Simulation summary

compound & symmetry & system & theory & remark & result \\
\hline
monoclinic V$_{3}$Sn$_{5}$Ge & C2, #5 & - & PET-OMat-S (machine-learned potential) & - & G$_{H}$ 52.16 GPa; VRH-averaged elastic modulus E 131.3 GPa; maximum phonon frequency at Γ (simulation cell) 232.2 cm⁻¹; ΔH$_{mix}$ relative to VGe$_{2}$ (P6222) and VSn$_{2}$ (P6222) 27.94 meV/atom; Poisson's ratio from the Hill-averaged bulk and shear moduli 0.259; polycrystalline longitudinal sound velocity 4.485 km/s \\
orthorhombic HfZrTi$_{2}$Nb$_{4}$Ge$_{4}$ & Amm2, #38 & - & r2SCAN & - & cell volume per atom 17.7 A^3/atom \\
KHfO3 & C2/c & (010) surface, 11.4 Å film & rMS-RPBEl & - & CBM depth below vacuum 1.74 eV \\
L12 TaCo$_{3}$ & - & - & MGGAC & - & density of states within about 0.4 eV of the Fermi energy 0.697 states/eV per atom \\
orthorhombic SiS2 & Ibam & Bi substituting for S, 1 in 32 & TASK & - & net magnetic moment of the simulation cell (spin only) 1.02 Bohr magnetons; maximum atom-resolved spin moment 0.463 Bohr magnetons \\
orthorhombic La$_{2}$Pd$_{2}$ZnSn & Pmc2$_{1}$, #26 & - & PBEsol & - & cell volume per atom 22.2 A^3/atom \\
HfCo2Ga5 & I4/mmm & (100) surface, 5.9 Å film & PBEsol & - & E$_{vac}$ − E$_{F}$ 4.52 eV \\
Cd4HgS4Te & Imm2 & (010) surface, 8.5 Å film & r2SCAN & - & CBM depth below vacuum 4.35 eV \\
orthorhombic Cs$_{2}$PdBi$_{2}$ & Cmcm, #63 & (010) facet, 15.1 Å thin film & r2SCAN & - & ionization potential 2.42 eV \\
monoclinic LiH$_{3}$NI & P2$_{1}$, #4 & neutral Ar$_{i}$, 48-site supercell, all Δμ = 0 relative to the elemental phases & HSE06+D3(BJ) & doubtful: it includes the strain energy of another functional's geometry & energy of formation 0.82 eV \\
Ta4CuGa & I422 & neutral Cu vacancy, 24-atom cell, from the pure elements & r2SCAN+SOC & doubtful: it includes the strain energy of another functional's geometry & energy of formation 2.40 eV \\
SrTlO2Br & P21/m & - & LAK & - & effective mass of electrons 0.55 mₑ \\